First-principles data

Q: What does a collision-limit estimate on CCSD(T)//PBE0-D3(BJ) give for the gas-phase reaction YCl3(PH3) → YCl3 + PH3 (remark: not checked against measurements)?
A: The upper limit of log10 k∞ (k∞ in s⁻¹) at 200 °C is 7.6, the upper limit of log10 k∞ (k∞ in s⁻¹) at 300 °C is 9.2 and the upper limit of log10 k∞ (k∞ in s⁻¹) at 400 °C is 10.3.

Task: estimate the DFT-r2SCAN result for 3C-SiC (space group F-43m) doped with 1.5×10²¹ cm⁻³ N occupying 3.12% of the C sites (periodic array of neutral dopants, at the undoped r2SCAN lattice, no spin-orbit coupling) (remark: the same calculation in HSE06 missed its lab check).
Answer: EF relative to the VB edge 2.356 eV, optical m* for n-type carriers 0.373 m₀ and bare plasma frequency ωp 2.36 eV

Task: estimate the LAK on r²SCAN geometries result for an O atom (bonded to 1 In and 3 Zn; 2.53 Å from the defect) at an O vacancy (charge +2; the missing O was bonded to 1 In and 3 Zn; nearest metals Zn at 2.0 Å, In at 2.3 Å, Zn at 2.4 Å, Zn at 2.5 Å and In at 3.6 Å) in amorphous In-Ga-Zn-O (In:Ga:Zn = 5:1:6) (remark: such values missed their lab check; a learned potential made the glass).
Answer: C_Q(¹⁷O) 3.84 MHz

Task: estimate the DFT-r2SCAN result for a free-standing (110) slab, 2.95 nm thick, of Al1 Rh1 (space group Pm3̄m) (14 atomic layers, 300 K, current along [001], by projection on atomic spheres).
Answer: fraction of the ballistic conductance carried by surface states (more than 75% of their weight within 5 Å of the surface) 24 %

Q: What does RPBE//rev-vdW-DF2 give for P1 Ta3 (space group P4₂/nbc) (remark: not checked against measurements)?
A: The ΔGf at T = 200 °C (harmonic, reference states: solid Ta, black P) is -0.578 eV/atom, the ΔGf at T = 300 °C (harmonic, reference states: solid Ta, black P) is -0.573 eV/atom and the ΔGf at T = 400 °C (harmonic, reference states: solid Ta, black P) is -0.568 eV/atom.

Task: estimate the r²SCAN on r²SCAN+rVV10 geometries result for a surface Cu atom (bonded to 9 Cu, and to N of the adsorbate; 0.2 Å above the adsorbate-free surface's top heavy atom; one of 2 alike) beside the adsorbed product of the step SiMe3* → SiMe2* + Me* (earlier: SiMe3(NMe2) dissociates at its bond to NMe2) on adsorbate-free Cu(111) (coverage 1.14 per nm²) (remark: the product may have lower forms).
Answer: net Bader charge of the copper atom in the ground state 0.20 e, Bader charge of Cu with the core hole (hole charge included) 0.69 e and spread of the Cu 2p3/2 initial-state shifts across like atoms (highest minus lowest) 0.08 eV

Task: estimate the CCSD(T)//ωB97X-D3(BJ) result for the gas-phase bond fission of IrO₂Br yielding IrOBr + O (remark: not checked against measurements; some of this molecule's thresholds have a large triples correction; spin-contaminated).
Answer: D_0 5.02 eV

Task: estimate the r²SCAN+rVV10 result for C:Hf₀.₅Zr₀.₅O₂ in the antipolar Pbca phase, 3.12 cation% C (stress-free, one quasi-random Zr16Hf15CO64 cell) (remark: not checked against measurements).
Answer: shortest edge length of the pseudo-cubic unit cell 5.021 Å, intermediate axis length of the pseudocubic unit cell 5.072 Å and max(apc, bpc, cpc) 5.237 Å